Simulation summary

Calculations on layered hexagonal ZnS alloyed with Cd (25% of the cation sublattice), flat layers imposed (fully relaxed Zn36Cd12S48 supercell, one special quasi-random structure) with r2SCAN (remark: not checked against measurements) yield a lattice constant a of 4.044 Å and a c-axis lattice constant of 5.937 Å.

With r²SCAN+rVV10, we obtain for (benzene)(1,3-cyclohexadiene)ruthenium adsorbed on bare Ru(0001) (non-dissociative adsorption, θ = 0.99 nm⁻²) (remark: partly dissociated, with a bond stretched by over 18%) a largest Ru-C bond length change upon adsorption of 2.596 Å, a largest Δd(C-C) on adsorption of 0.068 Å and a largest C-H bond length change upon adsorption of 0.017 Å.

With rev-vdW-DF2, we obtain for the reaction cyclo[CCCHCHCHCH]* → cyclo[CCCCHCHCH]* + H* on Rh(100) (remark: not checked against measurements) a ΔE_rxn (species adsorbed separately) of 1.18 eV.

Calculations on Pd substituted for one Ti atom 0.2 Å below the TiN(100) surface with RPBE on rescaled rev-vdW-DF2 geometries (remark: the same calculation in rev-vdW-DF2 missed its lab check on pure metals) yield a substitution energy of Pd for Ti relative to bulk Pd and bulk Ti of 4.39 eV and a seg. energy (ref. like site at depth 4.2 Å, negative favors this site) of -1.52 eV.

Calculations on a free-standing (110) film of 6 cation layers cut from rutile (P42/mnm) SnO2 (2×1 cell, bare, doped with 1 Zn for Sn and 1 O vacancy per 43 Å² cell, dopants in the second cation layer) with PBEsol on r²SCAN+rVV10 geometries (remark: the same calculation in r2SCAN+rVV10 missed its lab check) yield a Zn segregation energy relative to the central layer of the film, negative for favorable segregation of -0.055 eV per Zn.

Calculations on a Ga atom (bonded to 4 O; 2.52 Å from the defect) at an O vacancy holding one H (charge -1; as H on metal; the missing O was bonded to 4 Zn; nearest metals Zn at 1.6 Å, Zn at 1.8 Å, Zn at 1.8 Å, Zn at 2.3 Å and Zn at 3.1 Å) in amorphous InGaZnO_x (In/Ga/Zn molar ratio 1/3/6) with r2SCAN (remark: not checked against measurements; a learned potential made the glass; metals trap two of the electrons, and in HSE06 such forms are almost never as stable as charge +1; without the cell's charged background, about 0.2 eV higher per unit of positive charge; with the core hole its sign may differ) yield a Ga 1s binding energy shift in the initial-state approximation, relative to the Ga mean in the pristine film of -0.38 eV and an initial-state Ga 1s core-level binding energy shift relative to the same atom in the defect-free structure of -0.11 eV.

Calculations on a near-interface V_N–F complex for h-BN on single-layer MoS2 (1.8 Å into the h-BN from interface 1) with r²SCAN+rVV10 (remark: one site in one model; a metastable level in HSE06; includes a wider rearrangement of the stack; the same calculation in HSE06 missed its lab check) yield a +2/+1 transition energy above the valence-band top of single-layer MoS2 of 1.45 eV.

Calculations on an ordered monolayer of the alcohol C8H18O (R-OH → RO* + ½ H2, R = octyl) on bare Cu(100) (4.51 molecules per nm², 2 per cell) with rev-vdW-DF2 (remark: this kind of calculation missed its lab check; such tilts were far too large) yield a mean θ_tilt (tail axis to surface normal) of 37 deg.